We ran PET-MAD-S 1.6 (machine-learned potential) on MgCdSeS (space group P1) and found that its G$_{VRH}$ is 15.82 GPa, its Young's modulus (Voigt–Reuss–Hill average) is 42.90 GPa, its highest phonon frequency at q = 0 for the cell used in the calculation is 352.8 cm⁻¹, its mixing enthalpy with respect to P1 MgCdS$_{2}$ and P1 MgCdSe$_{2}$ is -3.851 meV atom⁻¹, its VRH Poisson's ratio is 0.356 and its v$_{L}$ (polycrystal) is 4.148 km s⁻¹.
When Cs$_{2}$CdO$_{2}$ (space group I4/mmm) is calculated with PET-OMat-S (machine-learned potential), the G$_{VRH}$ is 8.38 GPa, the Young's modulus (Voigt–Reuss–Hill average) is 22.00 GPa, the stiffness matrix element C11 is 24.55 GPa, the stiffness matrix element C12 is 10.74 GPa, the stiffness matrix element C13 is 18.05 GPa and the stiffness matrix element C33 is 50.70 GPa.
When CoRh$_{2}$Zn (space group P4/mmm) is calculated with MACE-MPA-0 (machine-learned potential), the G$_{VRH}$ is 49.77 GPa, the Young's modulus (Voigt–Reuss–Hill average) is 137.1 GPa, the VRH Poisson's ratio is 0.378, the v$_{L}$ (polycrystal) is 4.977 km s⁻¹, the S-wave velocity of the polycrystalline material is 2.208 km s⁻¹ and the Debye temperature (elastic) is 312.1 K.
We ran PET-OMAD-S (machine-learned potential) on VWGe2Si2 (space group P4mm) and found that its G$_{VRH}$ is 135.2 GPa, its Young's modulus (Voigt–Reuss–Hill average) is 322.9 GPa, its stiffness matrix element C11 is 302.9 GPa, its stiffness matrix element C12 is 126.5 GPa, its stiffness matrix element C13 is 87.22 GPa and its stiffness matrix element C33 is 378.4 GPa.
We ran DFT-PBEsol on MgCu$_{2}$GeSe$_{3}$Te (space group Cm) and found that its G$_{VRH}$ is 21.76 GPa, its Young's modulus (Voigt–Reuss–Hill average) is 58.27 GPa, its VRH Poisson's ratio is 0.339, its v$_{L}$ (polycrystal) is 4.151 km s⁻¹, its S-wave velocity of the polycrystalline material is 2.048 km s⁻¹ and its Debye temperature (elastic) is 238.8 K.
We ran PET-OMat-S (machine-learned potential) on La$_{2}$AuSb (space group P4/mmm) and found that its G$_{VRH}$ is 17.22 GPa, its Young's modulus (Voigt–Reuss–Hill average) is 46.99 GPa, its stiffness matrix element C11 is 79.30 GPa, its stiffness matrix element C12 is 49.67 GPa, its stiffness matrix element C13 is 39.64 GPa and its stiffness matrix element C33 is 104.2 GPa.
We ran PET-OMAD-S (machine-learned potential) on CaRhSiN (space group P4/nmm) and found that its G$_{VRH}$ is 62.68 GPa, its Young's modulus (Voigt–Reuss–Hill average) is 160.1 GPa, its stiffness matrix element C11 is 172.3 GPa, its stiffness matrix element C12 is 70.65 GPa, its stiffness matrix element C13 is 92.66 GPa and its stiffness matrix element C33 is 247.4 GPa.
When Cs2NbOF5 (space group I4mm) is calculated with MACE-MPA-0 (machine-learned potential), the G$_{VRH}$ is 3.17 GPa, the Young's modulus (Voigt–Reuss–Hill average) is 8.73 GPa, the stiffness matrix element C11 is 14.33 GPa, the stiffness matrix element C12 is 10.29 GPa, the stiffness matrix element C13 is 9.78 GPa and the stiffness matrix element C33 is 19.04 GPa.